Calculated properties

P21/c HfO2 co-doped with 12.5% La on the cation sublattice and 6.25% F on the anion sublattice, unstressed, disorder represented by a single Hf28La4O60F4 quasirandom cell by DFT (PBEsol) -> εr^S (static, mean) 19.4, smallest principal component of the clamped static dielectric tensor 17.3, middle principal static relative permittivity at fixed strain 19.1, largest principal static relative permittivity ε^S 21.8
monoclinic (P21/c) Hf0.5Zr0.5O2 with Gd on 6.25% of the cation sites, Si on 3.12% of the cation sites and compensating vacancies on 1.56% of the O sites, stress-free, one quasi-random Zr15Hf14Gd2SiO63 cell by DFT (PBEsol) -> εr^S (static, mean) 19.0, smallest principal component of the clamped static dielectric tensor 16.0, middle principal static relative permittivity at fixed strain 19.5, largest principal static relative permittivity ε^S 21.5
P21/c monoclinic phase of Hf0.5Zr0.5O2 with Sr dopants at 6.25% of cation sites and charge-neutralizing O vacancies at 3.12% of sites, Hf15Zr15Sr2O62 SQS supercell, one configuration, matched to the polar phase's (001) plane at +2% biaxial strain, own lowest-energy orientation by r2SCAN+rVV10 (remark: not checked against measurements) -> εr^S (static, mean) 18.5, strain-clamped static permittivity along the film normal, with both the long axis and the twofold axis in the plane of the film 20.6, ⟨ε∞⟩ 4.60, smallest principal component of the clamped static dielectric tensor 15.8, middle principal static relative permittivity at fixed strain 19.0, largest principal static relative permittivity ε^S 20.7
P21/c HfO2 co-doped with 6.25% La on the cation sublattice and 3.12% H on the anion sublattice, unstressed, disorder represented by a single Hf30La2O62H2 quasirandom cell by r2SCAN meta-GGA -> εr^S (static, mean) 18.4, smallest principal component of the clamped static dielectric tensor 15.4, middle principal static relative permittivity at fixed strain 19.3, largest principal static relative permittivity ε^S 20.6
perovskite CaTiO3 with 2 Nd for Ca and 1 Ca vacancy in 8 formula units, lowest arrangement found, stress-free, space group Pmm2, pseudocubic axes a ≤ b ≤ c, single domain at 0 K and fixed strain by r2SCAN+rVV10 with PBEsol's Born charges and ε∞ (remark: this method missed its lab check; the perovskite cell's tilts and polarity may come from its cation order; a very soft mode makes the permittivity uncertain along one axis; the cell is polar, so this may be a frozen ferroelectric's response; r2SCAN+rVV10 overestimates undoped CaTiO3's permittivity) -> orientationally averaged static dielectric constant 108, a-axis static dielectric constant 169, b-axis static dielectric constant 105, static permittivity parallel to the c axis 50.9
TiO2 in the rutile structure with Ti partially replaced by Bi and Ta (1 and 1, respectively, in 16 formula units), configuration: lowest energy found, geometry: stress-free, space group: C2, axes: ideal rutile with a ≤ b, single domain, 0 K, fixed strain by DFT-LDA (remark: the same calculation in r2SCAN+rVV10 missed its lab check; the rutile cell can't hold a distortion that may lower it; a very soft mode makes the permittivity uncertain along one axis; functionals disagree on how polar it is; the cell is polar, so this may be a frozen ferroelectric's response; undoped rutile TiO2 comes out much too soft) -> orientationally averaged static dielectric constant 358, a-axis static dielectric constant 219, b-axis static dielectric constant 219, static permittivity parallel to the c axis 640
monoclinic (P21/c) HfO2 with Al on 3.12% and Y on 3.12% of cation sites and compensating vacancies on 1.56% of O sites, unstressed, disorder represented by a single Hf30AlYO63 quasirandom cell by DFT (PBEsol) -> εr^S (static, mean) 18.5, smallest principal component of the clamped static dielectric tensor 15.7, middle principal static relative permittivity at fixed strain 19.6, largest principal static relative permittivity ε^S 20.3
ZrO2 (polar orthorhombic, No. 29) doped with Y on 3.12% of cation sites and H on 1.56% of anion sites, unstressed, disorder represented by a single Zr31YO63H quasirandom cell by r2SCAN+rVV10 -> εr^S (static, mean) 24.9, static dielectric constant for E ∥ a (long axis), clamped cell 21.1, static relative permittivity εr along the b axis at constant strain 26.4, static relative permittivity εr along the polar c-axis at constant strain 27.0
polar orthorhombic (Pca21) Hf0.5Zr0.5O2 with Si on 6.25% of the cation sites and Ce on 6.25% of the cation sites, unstressed, disorder represented by a single Hf14Zr14Si2Ce2O64 quasirandom cell by r2SCAN+rVV10 -> εr^S (static, mean) 27.0, static dielectric constant for E ∥ a (long axis), clamped cell 20.4, static relative permittivity εr along the b axis at constant strain 27.4, static relative permittivity εr along the polar c-axis at constant strain 33.2
tetragonal (P42/nmc) Hf0.5Zr0.5O2 with Zn on 6.25% of the cation sites and W on 6.25% of the cation sites, stress-free, one quasi-random Hf14Zr14Zn2W2O64 cell by DFT (PBEsol) (remark: the same calculation in r2SCAN+rVV10 missed its lab check; the tetragonal cell is distorted, and is tetragonal only on average; the cell is held, and may deform if free; linear only in small fields; functionals disagree widely) -> εr^S (static, mean) 33.6, smallest principal component of the clamped static dielectric tensor 20.2, middle principal static relative permittivity at fixed strain 35.2, largest principal static relative permittivity ε^S 45.3
Y/W co-substituted HfO2 (monoclinic, P21/c) with cation fractions of 6.25% and 3.12%, respectively, unstressed, disorder represented by a single Hf29Y2WO64 quasirandom cell by DFT (PBEsol) -> εr^S (static, mean) 18.9, smallest principal component of the clamped static dielectric tensor 15.3, middle principal static relative permittivity at fixed strain 19.6, largest principal static relative permittivity ε^S 21.8
tetragonal phase of ZrO2 (space group P42/nmc) with N and Cl substituted on 1.56% and 1.56% of the anion sites, respectively, fully relaxed Zr32O62NCl supercell by DFT-LDA (remark: the same calculation in r2SCAN+rVV10 missed its lab check; functionals disagree widely) -> εr^S (static, mean) 44.7, smallest principal component of the clamped static dielectric tensor 21.0, middle principal static relative permittivity at fixed strain 54.4, largest principal static relative permittivity ε^S 58.6
TiO2 in the rutile structure with Ti partially replaced by In and Mo (2 and 1, respectively, in 16 formula units), configuration: lowest energy found, geometry: stress-free, space group: P1, axes: ideal rutile with a ≤ b, single domain, 0 K, fixed strain by r2SCAN+rVV10 with PBEsol's Born charges and ε∞ (remark: this method missed its lab check; the rutile cell can't hold a distortion that may lower it; undoped rutile TiO2 comes out much too soft) -> orientationally averaged static dielectric constant 118, a-axis static dielectric constant 86.5, b-axis static dielectric constant 86.9, static permittivity parallel to the c axis 181
a (100) superlattice of anatase TiO2 and SiO2, 3 and 1 cation planes in turn, stress-free, space group Pmma, the ideal anatase cell's axes, single domain at 0 K and fixed strain by DFT-LDA (remark: the same calculation in r2SCAN+rVV10 missed its lab check) -> orientationally averaged static dielectric constant 28.2, total (electronic + ionic) out-of-plane dielectric constant 29.4, a-axis static dielectric constant 29.4, b-axis static dielectric constant 35.2, static permittivity parallel to the c axis 20.1
P21/c monoclinic phase of Hf0.5Zr0.5O2 with Ba dopants at 6.25% of cation sites and charge-neutralizing O vacancies at 3.12% of sites, Hf15Zr15Ba2O62 SQS supercell, one configuration, matched to the polar phase's (001) plane at 0% biaxial strain, own lowest-energy orientation by DFT (PBEsol) (remark: not checked against measurements) -> εr^S (static, mean) 20.0, out-of-plane static permittivity at fixed strain, long axis along the film normal and twofold axis in plane 17.2, ⟨ε∞⟩ 5.11, smallest principal component of the clamped static dielectric tensor 16.6, middle principal static relative permittivity at fixed strain 21.4, largest principal static relative permittivity ε^S 21.9
polar orthorhombic (Pca21) HfO2 with Ca on 6.25% of the cation sites and Nb on 12.5% of the cation sites, unstressed, disorder represented by a single Hf26Nb4Ca2O64 quasirandom cell by HSE06 hybrid DFT (remark: linear only in small fields) -> εr^S (static, mean) 24.7, static dielectric constant for E ∥ a (long axis), clamped cell 20.6, static relative permittivity εr along the b axis at constant strain 28.6, static relative permittivity εr along the polar c-axis at constant strain 25.0